First-principles data

Li2IrBr5Cl (No. 1)
functional: r²SCAN+D3(BJ)
mean separation ⟨d⟩ between bromine and its 3 closest neighbors: 2.606 Å